We ran HSE06 with spin–orbit coupling on holes in gallium monosulfide (space group R-3m) and found that its Seebeck coefficient α for a doping density of 1e+18/cm³ at 600 K is 574 uV/K, its Seebeck coefficient α for a doping density of 1e+19/cm³ at 600 K is 377 uV/K, its Seebeck coefficient α for a doping density of 1e+20/cm³ at 600 K is 187 uV/K and its Seebeck coefficient α for a doping density of 1e+21/cm³ at 600 K is 51 uV/K.